First-principles data

r2SCAN predicts that K3U4O12 in Im-3m, No. 229 has a swelling on filling with Li of 1.6 %, a mean voltage on filling with Li of 2.48 V, a mean binding energy of Li in the voids of 2.48 eV and an energy above rivals once filled with Li of 28 meV per atom. r²SCAN+U predicts that GdVO4 in I41/amd has a swelling on filling with Li of 4.7 %, a mean voltage on filling with Li of 1.55 V, an energy above rivals once filled with Li of 69 meV per atom, a Li atoms taken up per formula unit of 1 and a mean binding energy of Li in the voids of 1.55 eV. r²SCAN+U predicts that LuVO3 in Pnma, No. 62 has a swelling on filling with Li of 14.7 %, a mean voltage on filling with Li of 0.06 V, an energy above rivals once filled with Li of 202 meV per atom, a Li atoms taken up per formula unit of 1 and a mean binding energy of Li in the voids of 0.06 eV. r²SCAN+U gives Lu2Mo4O15 in P21/c a swelling on filling with Li of -3.5 %, a mean voltage on filling with Li of 2.05 V, an energy above rivals once filled with Li of 94 meV per atom, a Li atoms taken up per formula unit of 2 and a mean binding energy of Li in the voids of 2.05 eV.